Calculated properties

crystal & symmetry & case & theory & remark & highest optical phonon frequency at Γ [cm^-1] \\
\hline
iridium pernitride (IrN$_{2}$) & P2$_{1}$/c, monoclinic & under uniaxial strain of +1.2% in the [010] direction & SevenNet-l3i5 (machine-learned potential) & without LO-TO splitting & 801 \\